DFT results

PBE run on K2BiSbF12 (No. 65) finished: ΔE_mix vs. P42/mcm KBiF6 and P42/mcm KSbF6 = 0.392 meV per atom